Simulation summary

Within PBE0-D3(BJ) on r2SCAN+rVV10 geometries, the reaction Ta-N + HCl → Ta-Cl + H-N of one molecule with one Ta-N bond in amorphous Ta3N5 (at one 2 Å bond picked for a low transition state, with the attacked Ta bonded to 5 N, and the leaving N to 3 Ta at angles of 113° and 137° to the bond) (remark: a learned potential made the glass) is found to have a theoretical band gap at Γ of the host cell before the molecule is added of 3.08 eV.
the aqueous cleavage of the Si-Si bond of SiH₃-SiH₃ (a cluster model of silicon) by water (4 further explicit waters, in pure water, associative path) was studied in B3LYP-D4/C-PCM (remark: this method missed its lab check), where its rise in G at 25 °C evaluated between the same two points as the ωB97M-V barrier equals 144.8 kJ/mol.
Within LDA, Be/Hf co-substituted wurtzite GaN with cation-site fractions of 8.33% Be and 8.33% Hf (stress-free, one quasi-random Ga40Be4Hf4N48 cell, single domain) (remark: not checked against measurements) is found to have an e33 of 1.02 C/m², an e31 of -0.47 C/m², an e15 of -0.29 C/m² and a substrate-clamped piezoelectric coefficient (e31,f) of -0.79 C/m².
Within r2SCAN, cleavage fracture on (010) planes in monoclinic O₂Zr in P2₁/c, No. 14 (baddeleyite structure, axes a < b < c, β = 99°) (remark: this method missed its lab check; may depend on the slab's thickness; the slab may have begun to change phase, so it may depend on the thickness; leaves out plastic flow and lattice trapping) is found to have a lowest mode-I Griffith critical stress intensity K_G among all crack-front directions of 0.90 MPa m^0.5 and a Griffith fracture toughness K_Ic (max. over crack front orientations) of 0.98 MPa m^0.5.
Sn in place of one Ti atom 2.2 Å below the TiN(100) surface was studied in rev-vdW-DF2 (remark: this method missed its lab check on pure metals), where its impurity formation energy E_form for Sn in place of Ti, relative to the elemental solids α-Sn and Ti equals 7.41 eV and its E_segr from a like site at 4.2 Å depth to this site (negative if exothermic) equals 0.36 eV.
The band of the rock of CH2 bonded to C and N (mixed with the rock of CH3 bonded to C; the higher in wavenumber of 2 such; one mode per cell) at the reacting site before the step O-H* + O-SiH2(NEt2)* → (O)2SiH2* + HNEt2 (earlier: SiH2(NEt2)2 binds at O-H and loses NEt2 as HNEt2) on amorphous InGaZnO₄ surface model (OH coverage = 6.9 nm⁻²) (1.2 nm² cell) was studied in rev-vdW-DF2 (remark: not checked against measurements; one small patch, and a learned potential made the glass), where its out-of-plane IR intensity per cell equals 1.9 km/mol.
Within r2SCAN on HSE06 geometries, the C–Cu complex (C_O–Cuᵢ) in alpha-Al₂O₃ (charge 0, spin 1/2, about C1 symmetry, nucleus: O with 4 Al at 1.88 to 2.12 Å and 1 Cu at 2.06 Å, 2.06 Å from the atom with the most spin) (remark: in a test radical the isotropic part was over 25% off the all-electron value) is found to have a Fermi contact hyperfine coupling a_iso of ¹⁷O of -37.7 MHz and an electron–nuclear dipolar coupling constant T for ¹⁷O (A∥ = A_iso + 2T) of -8.33 MHz.
Within PBEsol (partly with r2SCAN force constants) + T-matrix and Boltzmann transport, a W substitutional on C (W_C) in 4H-CSi (4H polytype, hexagonal (h) C site, charge +3, 1 unpaired electron, W relaxed off the site, like an interstitial beside a vacancy, no free-carrier scattering, 1e20 defects/cm³) (remark: the same calculation in r2SCAN missed its lab check on dopants that give free carriers; the defect's scattering is probably a little low; leaves out scattering by the defect's spin or reorientation; from a small supercell, whose images affect the defect strongly) is found to have an average inverse phonon lifetime due to defects at 2 THz of 15 ns⁻¹, an average inverse phonon lifetime due to defects at 3 THz of 66 ns⁻¹, an average inverse phonon lifetime due to defects at 4 THz of 300 ns⁻¹, an average inverse phonon lifetime due to defects at 6 THz of 250 ns⁻¹, an average inverse phonon lifetime due to defects at 8 THz of 220 ns⁻¹ and an average inverse phonon lifetime due to defects at 12 THz of 220 ns⁻¹.
Within PBE0-D3(BJ)/SMD//B3LYP-D4, the H₃O⁺-promoted hydrolysis of the Si–N bond of the Si3N4 model cluster SiF₃-N(SiH₃)₂ in water (4 further explicit waters, etchant at 1 mol/L, associative path) (remark: this method missed its lab check; probably too high, as the hydronium must stay beside the bond) is found to have a relative Gibbs energy of the pre-reactive complex (25 °C, separated reactants as zero) of 33.6 kJ/mol, a ΔG_TS1 relative to the sum of the isolated reactants (Si–O bond making, T = 25 °C) of 49.1 kJ/mol, a ΔG(INT1, adduct) at 25 °C relative to separated reactants of 35.9 kJ/mol, a Gibbs free energy of TS2 (2 H transfers) relative to the separated reactants at 25 °C of 49.3 kJ/mol, a G(INT2, adduct) − G(separated reactants) at 25 °C of 26.1 kJ/mol and a G_rel of the 3rd TS (Si-N bond-breaking step, T = 25 °C, zero at isolated reactants) of 33.0 kJ/mol.
atomic S on the N-terminated ε-TaN(10-11) surface (1.2 S atoms/nm², most stable site) was studied in r2SCAN+rVV10 on rescaled rev-vdW-DF2 geometries (remark: the same calculation in rev-vdW-DF2 missed its lab check on pure metals), where its binding energy of S on the surface with respect to gaseous H₂S − H₂ (negative when exothermic) equals -3.20 eV.
Within PBEsol, the band of the O-H stretch of weakly hydrogen-bonded OH bonded to Si (the higher in wavenumber of 2 such; 2 modes per cell) at the reacting site before the step O-H* + Si(nPr)Cl3 → O-Si(nPr)Cl2* + HCl on α-cristobalite SiO2(101) with 4.9 single silanols per nm² (1.6 nm² cell) (remark: such values missed their lab check in r2SCAN+rVV10) is found to have an ω_harm (intensity-weighted mean) of 3588 cm^-1.
Within harmonic transition-state theory on r2SCAN+rVV10//rev-vdW-DF2, HBr* → Br* + H* on Br-precovered Mo(321) (7.2 Br atoms/nm²) (1.11 nm² cell) (remark: the same calculation in rev-vdW-DF2 missed its lab check on clean surfaces' barriers; any barrier to entering the layer is left out; the saddle is mainly another motion than the bond's breaking) is found to have a log10 of the reactive sticking coefficient at 300 °C, neglecting site blocking by the layer of -0.2.
Within r2SCAN, P-for-Mo substitution at the commensurate tetragonal MoSi₂(110)/β-Si₃N₄(0001) interface (one solute atom per 0.53 nm², matched at 3:1 surface cells, rotated by 29.9°, Si3N4 strained by 3.1% and 2.8%) (remark: this method missed its lab check; an idealized interface, with no sites tried inside the Si3N4; the fracture surfaces are metastable; holds only for this coverage, as the guest rebuilds the face; includes a transfer of charge that parted faces wouldn't have) is found to have a free-surface minus interface segregation energy per solute atom (Rice-Wang, negative = embrittling), with the solute on the Si₃N₄ fracture surface of 0.21 eV and a change in work of separation per unit area, solute on the Si₃N₄ fracture surface of 0.06 J/m².
O migration along the Σ9 (221)[11̄0] symmetrical tilt grain boundary in fcc Cu was studied in RPBE (remark: the same calculation in r2SCAN missed its lab check), where its relative energy of substitutional O, referenced to the most stable O state there equals 0.20 eV and its energy difference between interstitial O and the most stable state of O there equals 0.00 eV.
Within RPBE at r2SCAN's lattice, Mg on Ga's site next to Si on Ga's site in wurtzite GaN in P63mc (charge 0, C1 symmetry) is found to have an average distance between the defect Si atom and 4 neighboring N atoms of 1.777 Å.
The Al–vacancy complex (Al_La–Va_O) in hexagonal La₂O₃ in P3̄m1, No. 164 (charge -2, spin 1, on the O site with 4 La at a mean 2.39 Å, about C1 symmetry, nucleus: La with 7 O at 2.32 to 2.73 Å, 6.76 Å from the atom with the most spin) was studied in r2SCAN on HSE06 geometries (remark: hardly checked against measurements for such a metal; the ground state is unsure; probably depends on the cell's size; the orbital term is left out, and may be large; the isotropic part lacks core polarization), where its isotropic hyperfine constant a_iso of ¹³⁹La equals 15.3 MHz and its axial component T of the ¹³⁹La A-tensor (A∥ = a_iso + 2T) equals -0.32 MHz.